Simulation summary

r2SCAN run on Zn2SO (P4/mmm) (remark: doubtful: the gap is so narrow that the bands may be inverted) finished: hole mass (harmonic mean over directions) = 0.360 m_e
BLYP run on SnSi3O8 (C2) (remark: doubtful) finished: hole mass (harmonic mean over directions) = 4.058 m_e
LDA run on BaPbS2 (P21/c) finished: hole mass (harmonic mean over directions) = 0.259 m_e
r2SCAN run on TiSnSiO6 (P1) (remark: doubtful) finished: hole mass (harmonic mean over directions) = 3.771 m_e
RPBE run on Tl6SiGeF14 (Cmmm) (remark: doubtful) finished: hole mass (harmonic mean over directions) = 1.189 m_e
PBEsol run on Al4InGaN6 (Cm) finished: hole mass (harmonic mean over directions) = 0.647 m_e, energy of mixing from Al5GaN6 and In5GaN6 in the P31m structure = 10.68 meV/atom
LDA run on Mg2CdZnS2O2 (Pm) finished: hole mass (harmonic mean over directions) = 0.584 m_e, energy of mixing from Mg2CdZnO4 and Mg2CdZnS4 in the Pm structure = 48.45 meV/atom
PBEsol+D3(BJ) run on CuI (P3m1), sheet, 4 layers finished: hole mass (harmonic mean over directions) = 0.488 m_e
revTPSS run on Al5P4As (I-4) finished: hole mass (harmonic mean over directions) = 0.340 m_e
PBEsol run on NaKCl2 (Cmcm) finished: hole mass (harmonic mean over directions) = 4.843 m_e
PBEsol run on Ga2CS (R3m) finished: hole mass (harmonic mean over directions) = 0.278 m_e, shear modulus (Hill average) = 54.06 GPa, Young's modulus (Hill average) = 136.8 GPa, elastic constant C11 = 218.9 GPa, elastic constant C12 = 69.74 GPa
GLLB-SC run on Ge4Se3S (R3m) finished: hole mass (harmonic mean over directions) = 0.209 m_e